Ir(C2H4)Cp adsorbed on Al/Ir-terminated IrAl(110) by optB88-vdW//rev-vdW-DF2 (remark: the same calculation in rev-vdW-DF2 missed its lab check) → formation energy referenced to solid Ir and gas-phase CH$_4$ and H$_2$ 6.88 eV
Sc(CH3NC(CH3)NCH2)(Me-amd) adsorbed on Sc/Si-terminated ScSi(010) (axes c < a < b), Me-amd: N,N'-dimethylacetamidinate by RPBE//rev-vdW-DF2 (remark: the same calculation in rev-vdW-DF2 missed its lab check) → ΔE$_f$ [Sc(s), CH$_4$(g), NH$_3$(g), H$_2$(g) reference] 7.63 eV
interstitial H2O (molecular or as 2 OH) in a-In-Ga-Zn-O with In:Ga:Zn = 2:3:1, at a site beside a void where it rests at charge 0 as two hydroxyls, with O bonded to Ga at 2.08 Å, In at 2.20 Å, In at 2.36 Å, and O bonded to In at 2.11 Å, In at 2.22 Å, Fermi level at the conduction band minimum, against water vapour by HSE06 (remark: a learned potential made the glass; not checked against measurements, and a related check on crystals missed; without dispersion; one site in one model) → defect formation energy, q = 0 -0.61 eV
amorphous InGaZnO$_4$ containing one interstitial H$_2$ molecule, mean of sites neighboring voids, ε$_F$ at the CBM, chemical potential set by H$_2$ gas by DD-PBE0 (remark: a learned potential made the glass; not checked against measurements) → E$_f$(intact H$_2$, q = 0) 0.18 eV
interstitial H$_2$ molecule in a-InGaZnO of composition In:Ga:Zn = 5:1:6, mean of sites neighboring voids, ε$_F$ at the CBM, chemical potential set by H$_2$ gas by HSE06 (relaxed in HSE06) (remark: a learned potential made the glass; not checked against measurements) → E$_f$(intact H$_2$, q = 0) 0.28 eV
Ni(CH3CH(CH3)NCHCHNC(CH3)CH3)(iPr-dad) adsorbed on Ni/Si-terminated NiSi(111) precovered with 13.0 Si per nm², 1.54 nm² cell, iPr-dad: 1,4-diisopropyl-1,4-diazabutadiene by optB88-vdW//rev-vdW-DF2 (remark: the same calculation in rev-vdW-DF2 missed its lab check on clean surfaces; the surface itself rearranges; the search may have missed a lower arrangement of the layer) → ΔE$_f$ [Ni(s), CH$_4$(g), NH$_3$(g), H$_2$(g) reference] 12.70 eV, weakening of adsorption relative to the clean surface (positive if weaker) 1.21 eV
a-In-Ga-Zn-O (In:Ga:Zn = 1:4:1) containing an O_i defect, at a site where it rests at charge 0 as a peroxide ion, with O bonded to Ga at 1.96 Å, In at 2.28 Å, and O bonded to Ga at 1.97 Å, Ga at 2.11 Å, Fermi level at the conduction band minimum, against ½O2 by HISS (remark: a learned potential made the glass; not checked against measurements, and a related check on crystals missed; one site in one model) → defect formation energy, q = 0 0.70 eV, defect formation energy, q = -2 -2.23 eV
NH$_2$NH on the (110) surface of molybdenum precovered with 10.7 oxygen atoms per nm², surface cell area 1.12 nm² by rev-vdW-DF2 (remark: this method missed its lab check on clean surfaces; the layer has a lower arrangement that the search missed) → formation energy referenced to gas-phase NH$_3$ and H$_2$ -0.37 eV, weakening of adsorption relative to the clean surface (positive if weaker) 0.01 eV
one added water molecule (whole or as two hydroxyls) in amorphous Ga-Zn oxide (Ga:Zn = 1:5), at a site beside a void where it rests at charge 0 as two hydroxyls, with O bonded to Ga at 1.89 Å, Zn at 1.98 Å, and O bonded to Zn at 1.95 Å, Zn at 2.02 Å, Zn at 2.11 Å, Fermi level at the conduction band minimum, against water vapour by HISS (remark: a learned potential made the glass; not checked against measurements, and a related check on crystals missed; without dispersion; one site in one model) → defect formation energy, q = 0 -2.00 eV
atomic carbon adsorbed on ruthenium (0001) with iodine preadsorbed at 5.9 atoms/nm², surface cell area 1.02 nm² by optB88-vdW//rev-vdW-DF2 (remark: the same calculation in rev-vdW-DF2 missed its lab check on clean surfaces) → formation energy referenced to gas-phase CH$_4$ and H$_2$ 1.81 eV, weakening of adsorption relative to the clean surface (positive if weaker) 0.66 eV
CCHCHCHCC_ads on iridium (111) by r2SCAN+rVV10//rev-vdW-DF2 (remark: the same calculation in rev-vdW-DF2 missed its lab check) → formation energy referenced to gas-phase CH$_4$ and H$_2$ 6.93 eV
near-interfacial oxygen vacancy in the Al$_2$O$_3$/Si(001) system, 5.4 Å into the amorphous Al2O3 from interface 1, the upper (001) face of Si against Al2O3, at a site bonded to 4 Al, Fermi level at the VBM of Si, against O2 molecules by HSE06 (remark: one site in one model; not converged with the cell's size; a lower structure may be missing; not checked against measurements) → formation energy (q = +2) 3.37 eV
surface-bound SiFI on silicon-terminated NiSi$_2$(111) by RPBE//rev-vdW-DF2 (remark: the same calculation in rev-vdW-DF2 missed its lab check; some starts fell apart, so it may be short-lived) → ΔE$_f$ [HF(g)/SiH$_4$(g)/HI(g)/H$_2$(g) reference] -1.59 eV
an O vacancy near the interface of amorphous ZrO2 on amorphous Al2O3, 0.1 Å into the amorphous Al2O3 from interface 1, at a site bonded to 1 Al + 2 Zr, Fermi level at the VBM of amorphous ZrO2, against O2 molecules by r2SCAN (remark: one site in one model; the defect moves or rebonds away from this site; not checked against measurements) → formation energy (q = +1) 2.04 eV
N on O's site in amorphous In-Zn oxide (In:Zn = 1:2), at an O site originally bonded to Zn at 1.95 Å, Zn at 2.03 Å, In at 2.12 Å, In at 2.51 Å, Fermi level at the conduction band minimum, against ½N2 and ½O2 by HISS (remark: a learned potential made the glass; not checked against measurements, and a related check on crystals missed; a single hole may be bound too weakly; one site in one model) → defect formation energy, q = 0 4.73 eV
surface-bound SiBr$_2$Cl on silicon-terminated Mo$_3$Si(110) by rev-vdW-DF2 (remark: this method missed its lab check) → ΔE$_f$ [HCl(g)/SiH$_4$(g)/HBr(g)/H$_2$(g) reference] -3.98 eV
CH3CH2CHC adsorbed on Al/Rh-terminated RhAl(110) by r2SCAN+rVV10//rev-vdW-DF2 (remark: the same calculation in rev-vdW-DF2 missed its lab check) → formation energy referenced to gas-phase CH$_4$ and H$_2$ 4.01 eV
Al(C2H5)Cl adsorbed on Al-terminated RuAl(100) by RPBE//rev-vdW-DF2 (remark: the same calculation in rev-vdW-DF2 missed its lab check) → ΔE$_f$ [Al(s), CH$_4$(g), HCl(g), H$_2$(g) reference] 0.22 eV
CHC adsorbed on Rh(111) precovered with 6.0 CH3C per nm², 1.01 nm² cell by optB88-vdW//rev-vdW-DF2 (remark: the same calculation in rev-vdW-DF2 missed its lab check on clean surfaces) → formation energy referenced to gas-phase CH$_4$ and H$_2$ 2.97 eV, weakening of adsorption relative to the clean surface (positive if weaker) 0.40 eV
Sc(CH$_3$CH(CH$_2$)CH$_3$)I2 adsorbate on the (Al,Sc)-terminated Al$_3$Sc(111) slab by rev-vdW-DF2 (remark: this method missed its lab check) → ΔE$_f$ [Sc(s), CH$_4$(g), HI(g), H$_2$(g) reference] -3.25 eV
nitrogen substituting for oxygen in amorphous indium gallium zinc oxide (In:Ga:Zn = 1:2:1), O position with first-shell Ga at 1.88, 1.93, 1.98 Å in the undefected host, E$_F$ at the CB minimum, (1/2)N$_2$ and (1/2)O$_2$ as energy references by HSE06 (remark: a learned potential made the glass; not checked against measurements, and a related check on crystals missed; one site in one model; includes a lasting rearrangement of the glass) → defect formation energy, q = -1 3.45 eV
Ni(PF$_3$)$_3$ adsorbed on NiAl(110) exposing both Al and Ni atoms by rev-vdW-DF2 (remark: this method missed its lab check) → ΔE$_f$ [Ni(s), HF(g), PH$_3$(g), H$_2$(g) reference] -6.72 eV
CH$_3$C_ads on tungsten (110) by RPBE//rev-vdW-DF2 (remark: the same calculation in rev-vdW-DF2 missed its lab check) → formation energy referenced to gas-phase CH$_4$ and H$_2$ 1.04 eV
N vacancy near the interface of SiO$_2$ on the polar faces of GaN, 5.9 Å into the GaN from interface 2, the N face, (000-1), of GaN against SiO2, at a site bonded to 4 Ga, Fermi level at the VBM of GaN, against N2 molecules by HSE06 (remark: one site in one model; not checked against measurements) → formation energy (q = +2) 0.68 eV, formation energy (q = +1) 1.08 eV, formation energy (q = 0) 4.11 eV, formation energy (q = -1) 7.22 eV
SiBrCH$_3$* on Si-terminated HfSi(210) (cell axes b < c < a) by rev-vdW-DF2 (remark: this method missed its lab check; some starts fell apart, so it may be short-lived) → ΔE$_f$ [CH$_4$(g)/SiH$_4$(g)/HBr(g)/H$_2$(g) reference] -1.75 eV
CH$_3$CCH$_2$(ads) on nitrogen-terminated ε-TaN(10$\bar{1}$1) by RPBE//rev-vdW-DF2 (remark: the same calculation in rev-vdW-DF2 missed its lab check) → formation energy referenced to gas-phase CH$_4$ and H$_2$ 2.50 eV
cyclo[CH$_2$CH$_2$CH$_2$CH$_2$CH]* on Al-terminated Al$_3$Ta(110) by rev-vdW-DF2 (remark: this method missed its lab check) → formation energy referenced to gas-phase CH$_4$ and H$_2$ 3.55 eV
atomic H adsorbed on Si-terminated C54-TiSi2(111) precovered with 8.8 Br per nm², surface cell area 1.36 nm² by r2SCAN+rVV10//rev-vdW-DF2 (remark: the same calculation in rev-vdW-DF2 missed its lab check on clean surfaces; the surface itself rearranges; the layer has a lower arrangement that the search missed; the search may have missed a lower arrangement of the layer; may include a further rebuilding of the surface; the layer is metastable) → reaction energy of formation from gaseous H$_2$ -0.38 eV, weakening of adsorption relative to the clean surface (positive if weaker) -0.07 eV
CH$_2$CHCH$_2$ adsorbed on Si-terminated PtSi(011) (axes b < a < c) by RPBE//rev-vdW-DF2 (remark: the same calculation in rev-vdW-DF2 missed its lab check) → formation energy referenced to gas-phase CH$_4$ and H$_2$ 2.68 eV
CoH(PF$_3$)$_3$ adsorbed on CoSi(100) exposing both Co and Si atoms by RPBE//rev-vdW-DF2 (remark: the same calculation in rev-vdW-DF2 missed its lab check) → ΔE$_f$ [Co(s), HF(g), PH$_3$(g), H$_2$(g) reference] -4.67 eV
Cu(CH3N(CH3)CH2C(CH3)O) adsorbed on Al-terminated θ-CuAl2(001) by optB88-vdW//rev-vdW-DF2 (remark: the same calculation in rev-vdW-DF2 missed its lab check) → formation energy (reference states: Cu(s), CH$_4$(g), H$_2$O(g), NH$_3$(g), H$_2$(g)) 3.04 eV
interstitial O in amorphous In2O3, at a site where it rests at charge 0 as a peroxide ion, with O bonded to In at 2.23 Å, In at 2.31 Å, In at 2.49 Å, and O bonded to In at 2.16 Å, In at 2.43 Å, Fermi level at the conduction band minimum, against ½O2 by r2SCAN (remark: a learned potential made the glass; not checked against measurements, and a related check on crystals missed; one site in one model) → defect formation energy, q = 0 0.91 eV, defect formation energy, q = -2 0.42 eV